Calculated properties

When an upper-layer-shifted HfSSe/HfSe2 bilayer, 1/6 of the long diagonal from AbC CbA, with HfSSe on top ordered S-Hf-Se from the bottom (commensurate cell strained to a common lattice, A/B/C lettering from the lowest plane up, upper case for anions, AbC AcB at a shift of 1/3) is calculated with r2SCAN+rVV10 (remark: not checked against measurements), the stacking energy with respect to AbC AcB is 38.80 meV per unit cell, the d_int (distance between the layers' facing atomic planes) is 3.442 Å and the electrostatic potential offset between vacuum plateaus (top minus bottom) is -56.5 mV.
When the complex formed by a Si dopant on an Al site and an interstitial H atom (Si_Al–H_i) in θ-aluminum oxide (charge 0, C1 symmetry, local vibrational mode: the highest of 3, mainly a stretch of Si-H) is calculated with DFT (r2SCAN) (remark: the neighbours' giving way would lower it by roughly 1%), the 1D anharmonic fundamental frequency along this mode is 2191 cm⁻¹, the anharmonic wavenumber of the first overtone is 4349 cm⁻¹, the anharmonic fundamental ν01 after H → D isotopic substitution is 1576 cm⁻¹, the anharmonic isotopic frequency ratio ν_H/νD is 1.391 and the percentage change in wavenumber from harmonic to anharmonic is -1.5 %.
We ran DFT (r2SCAN) on a Zn atom (with a share of the trapped electrons; neighbours O at 1.97, 2.06 and 2.23 Å; nearest metal Ga at 2.57 Å; 3.48 Å from the defect) at an O vacancy holding one H (charge -1; as H on metal; the missing O was bonded to 1 Ga and 3 Zn; nearest metals Zn at 1.8 Å, Zn at 1.9 Å, Ga at 2.3 Å, Zn at 2.4 Å and Zn at 3.3 Å) in amorphous Ga-Zn-O with Ga:Zn = 1:2 (remark: a learned potential made the glass; metals trap two of the electrons, and in HSE06 such forms are almost never as stable as charge +1; includes a lasting rearrangement of the glass) and found that its s-electron gain inside the atomic sphere vs. the same atom with no defect is 0.05.
When Bi on Te's site in trigonal Te (P3121) is calculated with r2SCAN+rVV10 with HSE06 band edges (remark: this method missed its lab check), the q_max (stable charge states) is 0.00 e and the lower end of the stable charge-state range is -1 e.
We ran ωB97M-V/SMD//B3LYP-D4 on HF together with H3O⁺ cleaving the Si–H bond of Si(SiH3)2(OH)–H in water, a silicon cluster model (3 more waters included explicitly, 1 mol dm⁻³ etchant with its components already associated, proceeds associatively) (remark: this method missed its lab check) and found that its ΔG of the reactant complex vs. separated reactants (25 °C) is 25.8 kJ mol⁻¹, its Gibbs free energy of the first transition state (Si-F bond formation and 2 H transfers) relative to the separated reactants at 25 °C is 37.8 kJ mol⁻¹, its Gibbs energy of the addition intermediate at 25 °C measured from the isolated reactants is 12.3 kJ mol⁻¹, its TS2 free energy referenced to the infinitely separated reactants (Si–H bond rupture and 2-fold H transfer, 25 °C) is 67.3 kJ mol⁻¹ and its G(product complex) − G(separated reactants) at 25 °C is -70.5 kJ mol⁻¹.
We ran LAK on r2SCAN geometries on an H atom (neighbours Zn at 1.75 Å (which has 3 O), Zn at 1.78 Å (3 O), Zn at 2.18 Å (3 O); nearest O at 2.90 and 2.92 Å) at an O vacancy holding one H (charge +1; as H on metal; the missing O was bonded to 4 Zn; nearest metals Zn at 1.9 Å, Zn at 2.0 Å, Zn at 2.1 Å, Zn at 2.7 Å and Zn at 3.4 Å) in amorphous In-Zn-O with In:Zn = 1:3 (remark: such values missed their lab check, which had only other elements; a learned potential made the glass; the sign means little, as η is near 1) and found that its ²H quadrupole coupling C_Q (eQV_zz/h) is 0.033 MHz and its electric-field-gradient (EFG) asymmetry η is 0.91.
When a surface Si atom (bonded to 3 Si, and to C of the adsorbate; 2.0 Å below the adsorbate-free surface's top heavy atom) beside reacted CF2 (turned into CClF2 (with Cl from the slab, on Si)) on Cl-terminated Si(111) (one Cl per top-layer Si atom) (coverage 0.87 × 10¹⁴ cm⁻²) is calculated with r2SCAN+rVV10 (remark: other products may be lower), the silicon–silicon bond length is 2.35 Å and the d(Si–C_ads) is 1.96 Å.
When the complex formed by a La dopant on a Zr site and a N dopant on an O site (LaZr–NO) in HZO (Pc) (polar orthorhombic phase, Hf and Zr in alternate (001) planes, charge +1, spin 1/2, on the O site with 2 Hf and 2 Zr at a mean 2.19 Å, about C1 symmetry, nucleus: La with 7 O at 2.26 to 2.73 Å and 1 N at 2.67 Å, part of the defect, 2.67 Å from the atom with the most spin) is calculated with hybrid DFT (HSE06) (remark: the isotropic part lacks core polarization), the isotropic HFCC for lanthanum-139 is -9.02 MHz and the lanthanum-139 axial hyperfine parameter b (with A∥ = a + 2b) is -2.47 MHz.
When the reaction B-N-H* + AlMe3 → B-N-AlMe2* + CH4 (next cycle's ligand exchange; following N-H* + BCl3 → N-BCl2* + HCl and then N-BCl2* + NH3 → N-BCl(NH2)* + HCl and then N-BCl(NH2)* + NH3 → N-B(NH2)2* + HCl; the grafted B is bonded to one NH of the surface) on β-Si3N4(0001) with 6.0 NH2 and 6.0 NH per nm² (1.50 nm² cell) is calculated with r2SCAN+rVV10, the E_HOMO − E_vac of the slab after the reaction step with any gaseous product removed is -5.06 eV, the vacuum-referenced LUMO level of the slab after the step and desorption of any gaseous product is -0.95 eV and the change in outward dipole moment per cell from the pre-reaction to the post-reaction surface (any gaseous product removed) is -0.64 e Å.
We ran hybrid DFT (HSE06) on the complex formed by a Ca dopant on an Y site and a N dopant on an O site (CaY–NO) in cubic yttria (Ia-3) (global-minimum configuration found for each charge state) (remark: the supercell may bias an open shell's anisotropy; not checked against measurements) and found that its lowest (most negative or least positive) strain derivative of the formation energy among defect orientations, (001) biaxial tension, charge state +2, Fermi level at the valence band maximum is -126 meV/%, its largest (most positive) strain derivative of the formation energy among defect orientations, (001) biaxial tension, charge state +2, Fermi level at the valence band maximum is -14 meV/%, its lowest slope of formation energy vs. tensile strain among defect orientations, uniaxial stress along [110], charge +2, Fermi level at the valence band maximum is -52 meV/% and its max ∂E_form/∂ε for [110] uniaxial stress, tension positive, maximum taken over orientations, charge state q = +2, εF = VBM is 31 meV/%.
When the reaction Ga-O + HBr → Ga-Br + H-O of one molecule with one Ga-O bond in amorphous-phase InGaZnO4 (one 1.87 Å Ga–O bond chosen for a low transition state, attacked Ga bonded to 5 O, leaving O bonded to 2 Ga and 1 Zn at 115° and 123° to the bond, in the product) is calculated with r2SCAN+rVV10 (remark: a learned potential made the glass; other bonds change too; the molecule falls apart with no barrier; the attacked bond doesn't fully break), the partial charge of the attacked gallium from Bader analysis is 1.94 e, the QTAIM charge of the leaving O atom is -1.32 e, the AIM charge on the bromine atom from the reactant molecule is -0.59 e and the net Bader charge on the transferring H is 0.64 e.
We ran harmonic transition-state theory on r2SCAN+rVV10//rev-vdW-DF2 on the reaction Ti(N(CH3)2)3(Cp)* → Ti(N(CH3)2)3* + (Cp)* on Si/Ti-terminated C54-TiSi2(131) (axes a < b < c) (remark: the same calculation in rev-vdW-DF2 missed its lab check on barriers; an adsorbate's ring lies on the surface, and has nearly left its metal) and found that its log10 of the forward rate coefficient in s⁻¹ at 200 °C is 10.5, its log10 of the forward rate coefficient in s⁻¹ at 300 °C is 10.8 and its log10 of the forward rate coefficient in s⁻¹ at 400 °C is 11.0.
When an O atom (bonded to 3 In; 2.87 Å from the defect) at interstitial H (charge +1; as a hydroxyl; nearest metals In at 2.4 Å, Zn at 2.5 Å, Zn at 2.6 Å, In at 2.6 Å and In at 2.6 Å) in amorphous InGaZnO_x (In/Ga/Zn molar ratio 3/1/1) is calculated with DFT (r2SCAN) (remark: not checked against measurements; a learned potential made the glass; without the cell's charged background, about 0.2 eV higher per unit of positive charge; with the core hole its sign may differ), the ΔEB(O 1s, initial state) with respect to the pristine-film O average is -0.61 eV and the O 1s binding energy shift in the initial-state approximation, relative to the same atom without the defect is 0.13 eV.
When the complex formed by a N dopant on an O site and the O vacancy (NO–VO) in β-gallium(III) oxide (C2/m) (on O bonded to 4 Ga at 2.01 Å on average and O bonded to 3 Ga at 1.87 Å on average, magnetization 1 μB per cell at charge 0 and 0 μB per cell at charge -1, not the lowest-energy form at charge 0) is calculated with DD-r2SCAN (remark: one charge is never the lowest (negative U); such values missed their lab check), the vertical luminescence energy for conduction-band electron capture, initial defect charge 0 is 0.96 eV and the vertical photoionization energy for electron emission from charge state -1 is 3.78 eV.
We ran DFT (r2SCAN) on an O atom (bonded to 3 In; 1.86 Å from the defect) at interstitial H (charge +1; as a hydroxyl; nearest metals Ga at 2.5 Å, In at 2.7 Å, In at 2.8 Å, Ga at 3.1 Å and In at 3.1 Å) in amorphous In-Ga oxide (In:Ga = 2:1) (remark: not checked against measurements; a learned potential made the glass; includes a lasting rearrangement of the glass; without the cell's charged background, about 0.2 eV higher per unit of positive charge; with the core hole its sign may differ) and found that its ΔEB(O 1s, initial state) with respect to the pristine-film O average is 0.01 eV and its O 1s binding energy shift in the initial-state approximation, relative to the same atom without the defect is 0.25 eV.
When NH2NH adsorbed on the Mo(321) surface precovered with 12.6 × 10^14 NH/cm² (lateral cell area: 1.11 nm²) is calculated with optB88-vdW//rev-vdW-DF2 (remark: the same calculation in rev-vdW-DF2 missed its lab check on clean surfaces), the formation energy relative to NH3(g) and H2(g) is 0.22 eV and the ΔE_ads relative to the clean surface (positive = weaker adsorption) is 0.58 eV.
We ran LAK on r2SCAN geometries on an In atom (neighbours O at 2.03, 2.10, 2.30 and 2.44 Å; nearest metal In at 2.99 Å; 1.72 Å from the defect) with the most spin in its sphere at an O vacancy with one H 2.1 Å away (charge 0; as H on metal; the missing O was bonded to 2 In, 1 Ga and 1 Zn; the metals nearest to the vacant site are In at 1.7 Å, In at 1.8 Å, Ga at 2.5 Å, Zn at 2.6 Å and Zn at 3.2 Å) in amorphous InGaZnO_x (In/Ga/Zn molar ratio 2/1/3) (remark: not checked against measurements; a learned potential made the glass; the isotropic part lacks core polarization; this form is never the stable one in HSE06) and found that its isotropic hyperfine parameter a for In-115 is 2171 MHz, its principal value of A(¹¹⁵In) with the smallest magnitude is 2068 MHz, its A_mid(¹¹⁵In) (hyperfine principal value of intermediate magnitude) is 2074 MHz and its ¹¹⁵In hyperfine coupling tensor principal component (largest in magnitude) is 2371 MHz.
When the gas-phase dissociative electron attachment e⁻ + BCl2(NC4H8) → BCl(NC4H8) + Cl⁻ (ligand: pyrrolidino) is calculated with CCSD(T)//ωB97X-D3(BJ) (remark: not checked against measurements), the reaction threshold energy from thermochemistry at 0 K is 1.67 eV.
We ran RPBE on Al diffusion along the Rh(111)/β-Si3N4(0001) coincidence interface (commensurate 25:3 interface supercell, rotated 30°, Si3N4 strained 2%/2%) (remark: the same calculation in r2SCAN missed its lab check; an idealized interface) and found that its total activation energy for diffusion along [-101] is 2.42 eV, its total activation energy for diffusion along [1-21] is 2.42 eV, its activation energy difference relative to bulk diffusion, along the easiest direction is -0.79 eV and its Qgb,min − Q_bulk + E_seg is -1.15 eV.
We ran RPBE//r2SCAN+rVV10 on the reaction SiH3* + H* → SiH4(g) (recombinative desorption) at two neighbouring top atoms (In-SiH3 and In-H) on otherwise hydrogen-covered InN(0001) surface (0.75 ML H coverage, 1.30 nm² surface cell) (remark: r2SCAN+rVV10 missed its lab check on barriers) and found that its overall reaction barrier, maximum energy rise from any state to a subsequent state, including product desorption is 1.21 eV.
We ran LC-ωPBE-D3(BJ)/SMD//B3LYP-D4 with no outer waters and a literature proton hydration energy on the reaction [B(H2PO4)(OH)2](aq) ⇌ [B(HPO4)(OH)2]⁻(aq) + H⁺(aq) (ligand, in any protonation state: phosphate) (remark: the same calculation in ωB97M-V/SMD missed its lab check; the method's mean absolute error on like measurements is 4.1 log units) and found that its pKa (25 °C) is 0.1.
When an ordered monolayer of the carboxylic acid C7HF5O2 (R-COOH → RCOO* + ½ H2, R = pentafluorophenyl) on bare Co(0001) surface (3.81 molecules/nm², 2 per cell) is calculated with rev-vdW-DF2 (remark: not checked against measurements; uncertain by about 0.2 μB), the spin moment change Δms of the FM slab on coating is -0.1 μB per molecule.
We ran HSE06 (partly with r2SCAN force constants) + T-matrix and Boltzmann transport on substitutional Cr (CrGe) in germanium (1×10^20 uncharged defects per cm³, each with 2 unpaired electrons) (remark: the same calculation in r2SCAN missed its lab check; leaves out scattering by the defect's spin or reorientation; from a small supercell, whose images affect the defect strongly) and found that its decrease in the lattice contribution to the thermal conductivity at room temperature is 42 % and its additional thermal resistivity at room temperature is 11 m K/kW.
When the complex formed by a Ca dopant on an Al site and a Ge dopant on an Al site (CaAl–GeAl) in aluminum nitride (global-minimum configuration found for each charge state) is calculated with DFT (r2SCAN) (remark: the pair may not be bound; not checked against measurements), the relaxation volume (charge state -2, electron reservoir at the VBM) is 22.0 Å^3, the relaxation volume (charge state -2, electron reservoir at the CBM) is 8.5 Å^3, the gradient of formation energy against tensile biaxial strain, (001) plane, charge -2, p-type limit (EF at VBM) is -546 meV/%, the lowest slope of formation energy vs. tensile strain among defect orientations, uniaxial stress along [100], charge -2, Fermi level at the valence band maximum is -206 meV/% and the max ∂E_form/∂ε for [100] uniaxial stress, tension positive, maximum taken over orientations, charge state q = -2, εF = VBM is -188 meV/%.
When gaseous InClI (name: chloroiodoindium) is calculated with binary-encounter-Bethe (BEB) theory on G0W0 levels//ωB97X-D3(BJ) (remark: not checked against measurements), the total electron-impact ionization cross section at 70 eV is 13.3 Å², the total electron-impact ionization cross section at 100 eV is 12.5 Å², the total electron-impact ionization cross section at 200 eV is 9.56 Å², the total electron-impact ionization cross section at 500 eV is 5.55 Å² and the total electron-impact ionization cross section at 1000 eV is 3.37 Å².
When the complex formed by an Al dopant on a Zr site and an interstitial H atom (Al_Zr–H_i) in m-zirconium dioxide (charge +1, spin 1/2, about C1 symmetry, nucleus: O with 1 Al at 1.96 Å and 3 Zr at 2.14 to 2.34 Å, 2.7 Å from the atom with the most spin) is calculated with hybrid DFT (HSE06) (remark: a lower, rearranged state exists), the integrated p spin density inside the atomic PAW sphere is 0.022 electrons.
When Ga_As near the HfO2/GaAs(110) interface (1.1 Å deep in GaAs, measured from interface 1 (upper (110) face of GaAs against HfO2), 3 Ga + 1 Hf neighbours) is calculated with hybrid DFT (HSE06) (remark: one site in one model; not converged with the cell's size; this method missed its lab check), the (-1/-2) charge transition level above the a-HfO2 VBM is 4.52 eV and the (-1/-2) charge transition level below the CBM of amorphous HfO2 is 1.03 eV.
When a surface Hf atom (bonded to 4 F and 4 O; 2.2 Å below the adsorbate-free surface's top heavy atom) beside intact adsorbed SiHMe3 on fluorinated m-HfO2(-111) at a coverage of 18.3 F atoms nm⁻² (coverage 0.76 × 10¹⁴ cm⁻²) is calculated with r2SCAN on r2SCAN+rVV10 geometries (remark: the surface is metastable, as it has a lower form; a bond of the surface opens), the ground-state partial charge on Hf from Bader analysis is 2.73 e and the Bader charge on core-ionised Hf, counting the hole's positive charge is 2.92 e.
We ran DFT (r2SCAN) on an In atom (bonded to 5 O and 1 H; to 6 O without the defect; 2.32 Å from the defect) at an O vacancy holding two H (charge 0; as two H on metals; the missing O was bonded to 3 In; nearest metals In at 2.0 Å, In at 2.3 Å, In at 2.5 Å, Zn at 2.9 Å and In at 3.4 Å) in amorphous In-Zn-O with In:Zn = 5:1 (remark: such values missed their lab check, which had only other elements; a learned potential made the glass) and found that its C_Q(¹¹⁵In) is -300 MHz and its electric-field-gradient (EFG) asymmetry η is 0.52.
When the reaction (CH3)2NNH2* → N(CH3)2* + NH2* on Ru(0001) precovered with 1.3 hfac per nm² (1.59 nm² cell, hfac: hexafluoroacetylacetonate) is calculated with harmonic transition-state theory on optB88-vdW//rev-vdW-DF2 (remark: the same calculation in rev-vdW-DF2 missed its lab check on clean surfaces' barriers; any barrier to entering the layer is left out; may be too fast, as any rise to the separated fragments isn't counted), the log₁₀ of the reaction probability per gas-surface collision at 300 °C, without blocking by the layer is 0.0.
When intergranular diffusion of H along the Σ9 (221)[1-10] symmetric tilt boundary in fcc Ir is calculated with DFT (PBEsol) (remark: the same calculation in r2SCAN missed its lab check), the barrier to interstitial diffusion of H along [1-10] is 0.18 eV and the barrier to interstitial diffusion of H along [11-4] is 0.97 eV.
When the complex formed by a vanadium dopant on a Si site and an interstitial H atom in 4H-silicon carbide (4H polytype, charge 0, spin 1, on the quasi-cubic site of Si, about Cs symmetry, nucleus: Si with 4 C at 1.84 to 1.90 Å, 3.15 Å from the atom with the most spin, mean of 2 alike) is calculated with r2SCAN on HSE06 geometries, the N↑ − N↓ in the atom's Voronoi cell is 0.007 electrons.